First-principles data

[r2SCAN meta-GGA] wurtzite InN, point defect B_In (remark: this charge state isn't settled): local magnetic moment on the B atom in charge state +1, within its PAW sphere = 0.00 Bohr magnetons
[r2SCAN meta-GGA] WO3 [P21/c], B on W's site (remark: this charge state isn't settled): local magnetic moment on the B atom in charge state +2, within its PAW sphere = 0.00 Bohr magnetons